Task: estimate the r²SCAN result for BaSr2Lu4O9 in R32.
Answer: harmonic mean of the directional hole effective masses 1.051 mₑ and mixing enthalpy with respect to R32 Ba3Lu4O9 and R32 Sr3Lu4O9 -5.341 meV atom⁻¹

Task: estimate the r²SCAN result for AuInSb in P3m1.
Answer: lattice parameter a 4.100 Å and unit-cell parameter c 5.092 Å

Task: estimate the r²SCAN result for Fe substituting for Co (site 4 of 4) in Co7Cu in R-3m (3.57% Fe).
Answer: density of states within about 0.4 eV of the Fermi energy 0.723 states/eV per atom, spin polarization near the Fermi level -61.68 %, total magnetization of the cell 51.77 Bohr magnetons and max. atomic spin moment m_s 2.966 Bohr magnetons

Q: What does r²SCAN give for a phosphorus-for-oxygen substitution in spinel ZnGa2O4 in Fd-3m (site fraction 1/16)?
A: The substitution energy E_sub is 6.84 eV.

Q: What does HSE06 give for a neutral tellurium monovacancy (site 4 of 4) in ZnIn5Te8 in C2 (28-atom supercell, elemental reference states) (remark: doubtful: it includes the strain energy of another functional's geometry)?
A: The E_form is 0.38 eV.

Task: estimate the r²SCAN result for a niobium-for-tantalum substitution (site 2 of 3) in Li2Ta3N5 in C2/m (16.7% Nb doping).
Answer: lattice parameter a 9.827 Å, b-axis lattice constant 4.198 Å, unit-cell parameter c 9.645 Å, average distance from the dopant site to its 6 nearest neighbors 2.175 Å and relative change in volume per atom 0.290 %

Q: What does MACE-MPA-0 (machine-learned potential) give for In3Ga2PSb4 in R3m?
A: The bulk modulus is 45 GPa.

Task: estimate the MACE-MPA-0 (machine-learned potential) result for a neutral titanium monovacancy (site 1 of 2) in Ti3C2O in C2/m (36-atom supercell, elemental reference states).
Answer: E_form 4.93 eV

Task: estimate the MACE-MPA-0+D3(BJ) (machine-learned potential) result for Cd3O2S(010) surface in Cc (5.7 Å thick).
Answer: specific surface energy 0.71 J m⁻²

Task: estimate the GAM result for TaCo6Al5 in Cmmm.
Answer: density of states within about 0.4 eV of the Fermi energy 0.523 states/eV per atom, spin polarization near the Fermi level 26.68 % and max. atomic spin moment m_s 0.532 Bohr magnetons

Task: estimate the r²SCAN result for NaRuPb2O6(001) surface in P2_1/c (12.1 Å thick).
Answer: specific surface energy 0.65 J m⁻²

Q: What does LDA give for CdHg3ZnTe5 in R3m (remark: doubtful: it includes the strain energy of another functional's geometry)?
A: The ΔH_f is -0.22 eV atom⁻¹.

Task: estimate the PBEsol result for HfTiNbN3(11-20) surface in P3m1 (9.3 Å thick).
Answer: specific surface energy 2.70 J m⁻²

Q: What does r2SCAN+SOC give for a scandium-for-hafnium substitution in CaHf2Ir2 in I4/mmm (site fraction 1/10)?
A: The density of states within about 0.4 eV of the Fermi energy is 0.551 states/eV per atom.

Q: What does HSE06 give for Ge2As2Te5 in P-3m1?
A: The calculated widest DOS gap near the Fermi level E_F is 0.534 eV and the calculated occupied-unoccupied gap is 0.534 eV.

Task: estimate the HSE06 result for the (100) surface of AgIn8 in I4/mmm (9.8 Å film).
Answer: density of states within about 0.2 eV of the Fermi energy 0.322 states/eV per atom

Task: estimate the TASK result for Gd2Te3 in Pnma.
Answer: magnetic moment per atom 2.80 μB per atom

Q: What does PBEsol give for a neutral Ca-on-Mg antisite in CaMg3Bi3 in R-3 (28-atom cell)?
A: The mean radial displacement of the defect's first coordination shell (positive outward) is 0.101 Å and the maximum host-atom displacement is 0.256 Å.

Q: What does PBEsol give for the (100) surface of Fe5Pt5Pd2 in C2/m (18.1 Å film)?
A: The WF is 4.88 eV.

Q: What does PBEsol0 give for a gold-for-cadmium substitution in ordered Cd0.5Hg0.5Te in I-42d (site fraction 1/8) (remark: doubtful)?
A: The total magnetization of the cell is 3 Bohr magnetons.

Task: estimate the HSE06+SOC result for an antimony-for-selenium substitution (site 2 of 7) in GeGa4Se7 in Pc (site fraction 1/28).
Answer: calculated widest DOS gap near the Fermi level E_F 1.261 eV, calculated occupied-unoccupied gap 0.841 eV, total magnetization of the cell 0.961 Bohr magnetons, max. atomic spin moment m_s 0.386 Bohr magnetons and magnitude of the largest atomic orbital magnetic moment 0.004 Bohr magnetons

Q: What does HSE06 give for Sr2Pd4As3(100) surface in I-4m2 (8.5 Å thick) (remark: doubtful: it includes the strain energy of another functional's geometry)?
A: The specific surface energy is 1.02 J m⁻².

Q: What does r2SCAN+D3(BJ)-ATM give for the (100) surface of Cd2Zn3Se5 in I-4m2 (4.1 Å film) (remark: doubtful: it includes the strain energy of another functional's geometry)?
A: The specific surface energy is 0.41 J m⁻².

Q: What does PBEsol give for NaSc7C6 in P1 (pair arrangement: intermediate)?
A: The minimum Na–Na separation is 3.107 Å.

Q: What does r2SCAN+D3(BJ)-ATM give for Ga substituting for Zn in ZnInPS in R3m (1 in 7)?
A: The substitution energy E_sub is 1.29 eV.

Q: What does optB88-vdW give for a mercury-for-gallium substitution (site 2 of 2) in ordered In0.25Ga0.5Al0.25As in Pm (site fraction 1/8) (remark: doubtful: it includes the strain energy of another functional's geometry)?
A: The substitution energy E_sub is 1.55 eV.

Task: estimate the r2SCAN+SOC result for a neutral selenium monovacancy in Pd3Se2 in R32 (45-atom host supercell, Pd-rich regime) (remark: doubtful: it includes the strain energy of another functional's geometry).
Answer: E_form 1.96 eV

Q: What does LDA give for a chlorine-for-oxygen substitution in CaCo3V4O12 in Im-3 (site fraction 1/24)?
A: The density of states within about 0.4 eV of the Fermi energy is 0.938 states/eV per atom.

Q: What does HSE06 give for Ag2Au6Sn in Imm2?
A: The calculated band gap is 0.00 eV.

Task: estimate the PBEsol result for HfTiAg2 in Cmm2.
Answer: elastic Debye temperature θ_D 302.7 K

Q: What does SOGGA give for Na substituting for Ca in BaCaZnSe3 in Cmcm (1 in 6) (remark: doubtful: it includes the strain energy of another functional's geometry)?
A: The substitution energy E_sub is 3.10 eV.

Q: What does r2SCAN+D3(BJ) give for an ultrathin sheet of NbPdTe2 in P2_1/c (layer count 2)?
A: The density of states within about 0.2 eV of the Fermi energy is 0.421 states/eV per atom.